Simulation summary

C11H17NS3 [P1] by HSE06+D3 (remark: doubtful) → hole effective mass mh* harmonically averaged over directions 4.316 m0
monoclinic C₈H₁₉AlCl₂N₂ [P2₁, monoclinic] by DFT (LDA) (remark: doubtful) → hole effective mass mh* harmonically averaged over directions 4.623 m0
monoclinic C₈H₆N₂S₆ [P2₁/c, monoclinic], under an applied pressure of 1 GPa by DFT (LDA) → hole effective mass mh* harmonically averaged over directions 0.961 m0
monoclinic CaZn₅Se₆ [C2/m, monoclinic] by DFT-r2SCAN (remark: doubtful) → hole effective mass mh* harmonically averaged over directions 0.698 m0
monoclinic C₄H₄N₈ [P2₁/c, monoclinic], under an applied pressure of 0.5 GPa by r²SCAN+D3(BJ) (remark: doubtful) → hole effective mass mh* harmonically averaged over directions 3.250 m0
orthorhombic Li₂SnTe₃ [Imm2, orthorhombic] by vdW-DF-C09 (remark: doubtful) → hole effective mass mh* harmonically averaged over directions 1.008 m0
rhombohedral Cd₂SnGeS₆ [R3, rhombohedral] by r²SCAN+D3(BJ) → hole effective mass mh* harmonically averaged over directions 0.707 m0
orthorhombic H₃GaNF₃ [Aem2, orthorhombic], (010) biaxial strain, ε∥ = +2.25%, ε⊥ = 0 by GLLB-SC (remark: doubtful) → hole effective mass mh* harmonically averaged over directions 7.502 m0
triclinic YBrClI [P1̄, triclinic], +1% strain applied along the [010] axis by rVV10 → hole effective mass mh* harmonically averaged over directions 3.729 m0, total energy per atom referenced to zero strain 0.475 meV per atom, applied uniaxial stress (σ > 0 for tension) 0.487 GPa
triclinic C₉H₅N [P1̄, triclinic] by r²SCAN+D3(BJ) → hole effective mass mh* harmonically averaged over directions 3.143 m0
rhombohedral La₆WO₁₂ [R3̄, rhombohedral] by DFT-PBEsol (remark: doubtful) → hole effective mass mh* harmonically averaged over directions 2.768 m0
orthorhombic MgHg₂ZnSe₄ [Ama2, orthorhombic] by N12 → hole effective mass mh* harmonically averaged over directions 0.146 m0
orthorhombic GaSCl [Amm2, orthorhombic], (001) biaxial strain, ε∥ = +1.5%, ε⊥ = 0 by SCAN+rVV10 → hole effective mass mh* harmonically averaged over directions 1.652 m0, total energy per atom referenced to zero strain 1.924 meV per atom, avg. in-plane stress (+ = tension) 0.880 GPa
rhombohedral SrSnF₆ [R3̄, rhombohedral] by GAM (remark: doubtful) → hole effective mass mh* harmonically averaged over directions 6.334 m0
triclinic C₄H₉NO₂Se [P1̄, triclinic] by DFT (LDA) → hole effective mass mh* harmonically averaged over directions 2.529 m0
trigonal Hf₂Zr₂S₇Se [P3m1, trigonal], under uniaxial strain of +2% in the [0001] direction, other dimensions fixed by mTASK → hole effective mass mh* harmonically averaged over directions 0.369 m0
monoclinic C₈H₈I₄ [P2₁/c, monoclinic], at the lattice parameters of C₈H₈Br₄ by r²SCAN+D3(BJ) → hole effective mass mh* harmonically averaged over directions 0.934 m0
tetragonal WO₃ [P4̄2₁m, tetragonal], -2.4% strain applied along the [001] axis by DFT-PBEsol (remark: doubtful) → hole effective mass mh* harmonically averaged over directions 1.654 m0
Zn2Mg3S4Se [R3m] by DFT-r2SCAN → hole effective mass mh* harmonically averaged over directions 0.692 m0
Pd2TeSeO6 [Cm], +2% uniaxial strain along [010], other dimensions held by mBEEF → hole effective mass mh* harmonically averaged over directions 2.391 m0
cubic SrCaRuH₆ [F4̄3m, cubic] by DFT (LDA) (remark: doubtful) → hole effective mass mh* harmonically averaged over directions 8.570 m0
tetragonal HfO₂ by WC (remark: doubtful) → hole effective mass mh* harmonically averaged over directions 1.186 m0
tetragonal Sc₂InAlN₄ [P4mm, tetragonal] by DFT-r2SCAN (remark: doubtful) → hole effective mass mh* harmonically averaged over directions 0.620 m0
cubic Rb₂SeBr₆ [Fm3̄m, cubic], at the lattice parameters of Rb₂SeCl₆ by DFT-PBEsol (remark: doubtful) → hole effective mass mh* harmonically averaged over directions 0.779 m0